VHf2NbC4 (space group Pmmm) / MACE-MPA-0 (machine-learned potential) / volume 11.5 Å^3/atom
InGaPSb (space group R3m) / HSE06 hybrid DFT / volume 27.4 Å^3/atom
SrAgAuGe2 (space group I-4m2) / AM05 (remark: doubtful: it includes the strain energy of another functional's geometry) / formation enthalpy -0.44 eV/atom
Nb3Mo2Co (space group P4/mmm) / HISS / volume 15.7 Å^3/atom
BaSrCdBr6 (space group Imm2) / DFT (PBEsol) / CBM effective mass 0.45 m_e
Sn3S2Se4 (space group Cm), +1% (001) biaxial strain / r2SCAN+D3(BJ) / elastic strain energy 1.106 meV per atom / average in-plane normal stress (+ tensile, − compressive) 0.681 GPa
InCrO2 (space group R-3m), +1.5% biaxial strain in the (11-20) plane / HSE06 hybrid DFT / maximum local spin moment 2.645 μB / elastic strain energy 6.619 meV per atom / average in-plane normal stress (+ tensile, − compressive) 5.441 GPa
CsKSn2O3 (space group C2) / DFT (PBEsol) / volume 23.3 Å^3/atom
MgSiPAs (space group Cc) / MACE-MPA-0+D3(BJ) (machine-learned potential) / VRH shear modulus G 24.97 GPa / Young's modulus E in the Hill approximation 67.78 GPa / Poisson's ratio ν_H in the Hill approximation 0.357 / longitudinal sound speed in the polycrystalline material 6.100 km/s / isotropic aggregate V_S 2.874 km/s / Θ_D (elastic) 345.1 K
ZnI2 (space group P-3m1) / PET-MAD-S 1.6+D3(BJ) (machine-learned potential) (remark: without LO-TO splitting) / ω_max(Γ) 169 cm-1
TaMn4Ru (space group F-43m) / HISS (remark: without LO-TO splitting) / ω_max(Γ) 459 cm-1
Ta2NbN3 (space group Ima2) / PET-OMat-S (machine-learned potential) (remark: without LO-TO splitting) / ω_max(Γ) 669 cm-1
SnGeSi8 (space group R3m) / GFN1-xTB (tight binding) / volume 23.0 Å^3/atom
CoAl (space group Pmmn) / DFT (PBEsol) (remark: without LO-TO splitting) / ω_max(Γ) 388 cm-1
Pt2Al3 (space group I4/mmm), constrained to the Co2Al3 lattice / rev-vdW-DF2 / density of states within about 0.2 eV of the Fermi energy 0.204 states/eV per atom
CaNiPN (space group P4/nmm) / HSE06 hybrid DFT (remark: without LO-TO splitting) / ω_max(Γ) 1015 cm-1